Computed values

CoRh (P4/nmm); MACE-MPA-0 (machine-learned potential); volume 12.8 Å³/atom
CoCuK2H6 (P-3m1, #164); HSE; bulk modulus 27 GPa